When monoclinic Ba-Ag-In compound Ba3Ag4In2 (space group No. 12) is calculated with PET-MAD-S 1.6 (machine-learned potential), the Debye temperature from elastic constants is 159.1 K.
When monoclinic ScInAl2N4 (scandium indium aluminum nitride) (space group No. 12) is calculated with PBEsol, the Debye temperature from elastic constants is 779.9 K.
We ran PBEsol on orthorhombic cobalt tellurite (space group No. 62) (remark: not the ground state) and found that its Debye temperature from elastic constants is 412.6 K.
We ran PBEsol on monoclinic CdZn4S2Te3 (space group No. 8) and found that its Debye temperature from elastic constants is 241.2 K.